Simulation summary

When Au₆CuBa₂Si (R3̄m) is calculated with r2SCAN, the real part of the relative permittivity at 633 nm is -4.2 and the absorptive part ε_2 of the complex permittivity for 633 nm light is 12.
When PuRb₂Br₄Cl₂ (C2/m) is calculated with r2SCAN+U, the magnitude of the Pu spin magnetic moment with spin-orbit coupling is 3.71 μ_B.
We ran r2SCAN on NaInPO₄F (C2/c) and found that its hole effective mass at 10° from [101] is 2.6 m₀, its hole effective mass along b is 4.9 m₀ and its hole effective mass at 2° from [101̄] is 14 m₀.
When CsK2CdCl5 (Immm) is calculated with r2SCAN+rVV10, the shortest Cd–Cl distance is 2.54 Å, the shortest K–Cl distance is 3.04 Å and the shortest Cs–Cl distance is 3.71 Å.
When CuNi₅Ti₂ (I4/mmm) is calculated with r2SCAN, the orbital-resolved DOS at E_F for Ti 3d (eV⁻¹ per Ti atom) is 2.10, the orbital-resolved DOS at E_F for Ni 3d (eV⁻¹ per Ni atom) is 0.59 and the orbital-resolved DOS at E_F for Cu 3d (eV⁻¹ per Cu atom) is 0.34.
We ran r2SCAN shifted to the HSE06 gap on CrKH₄ (P1̄) and found that its refractive index in the long-wavelength limit is 1.80, its ε_∞ is 3.25, its n(589 nm) is 1.86, its Δn(λ → ∞) is 0.229, its birefringence (λ = 589 nm) is 0.276 and its Abbe value is 20.
We ran r2SCAN+rVV10 shifted to the HSE06 gap on RbAsPo₂ (R3̄m) and found that its refractive index in the long-wavelength limit is 4.63, its ε_∞ is 21.4, its n(589 nm) is 4.63, its Δn(λ → ∞) is 1.396, its birefringence (λ = 589 nm) is 0.224 and its photon energy hν at the 1 per micron onset of direct absorption is 0.61 eV.
We ran r2SCAN+rVV10 on KFrPo₂ (P6̄m2) and found that its minimum Po–Po interatomic distance is 2.97 Å, its shortest K–Po distance is 3.71 Å and its shortest Fr–Po distance is 3.95 Å.
When KCu2VSe4 (Ama2) is calculated with r2SCAN, the V quadrupolar coupling magnitude is 0.867 MHz and the highest zero-field quadrupole resonance frequency of the V nuclei is 0.184 MHz.
We ran r2SCAN+rVV10 shifted to the HSE06 gap on In₂CdCl₄ (Pbam) and found that its calculated excess of the optical onset over the energy gap is 0.34 eV, its photon energy hν at the 10 per micron onset of direct absorption is 3.80 eV, its 589 nm absorption coefficient due to k-conserving transitions is 0.00 per μm and its η_max of an ideal 0.5 μm thick solar cell (direct transitions only) is 10.3 %.
We ran r2SCAN on AuNiSe₄ (P2/m) and found that its single-crystal elastic constant C44 is 40.9 GPa, its single-crystal elastic constant C55 is 24.4 GPa, its single-crystal elastic constant C66 is 23.3 GPa, its single-crystal elastic constant C15 is -4.0 GPa, its single-crystal elastic constant C25 is 18.7 GPa and its single-crystal elastic constant C35 is 10.9 GPa.
We ran r2SCAN on Ga₂Rh₂Sr₃ (Pbcm) and found that its average atomic basin volume of strontium from Bader analysis is 20.9 Å^3, its average atomic basin volume of rhodium from Bader analysis is 28.9 Å^3 and its average atomic basin volume of gallium from Bader analysis is 27.0 Å^3.
When AgTeO₄ (P2/m) is calculated with r2SCAN+rVV10, the n-type DOS effective mass is 5.9 m₀, the electron effective density of states (Nc) at 300 K is 3.6e+20 cm⁻³, the splitting between the lowest CB and the next like-spin CB is 0.29 eV, the m_h* is 9.2 m₀, the hole density-of-states effective mass is 14 m₀ and the valence-band effective DOS at 300 K is 1.4e+21 cm⁻³.
We ran r2SCAN on In₂NiGd (Cmcm) and found that its average atomic basin volume of gadolinium from Bader analysis is 19.1 Å^3, its average atomic basin volume of nickel from Bader analysis is 17.6 Å^3 and its average atomic basin volume of indium from Bader analysis is 23.4 Å^3.
When Co₄FeV₃ (Amm2) is calculated with r2SCAN, the spontaneous magnetization is 0.45 T and the degree of spin polarisation at the Fermi energy is 53 %.
When Sc4C2TeS (P-6m2) is calculated with r2SCAN, the CIELAB lightness L* is 68, the a* value is -7, the CIELAB b* (+ yellow, − blue) is 4 and the CIELAB chroma C* is 8.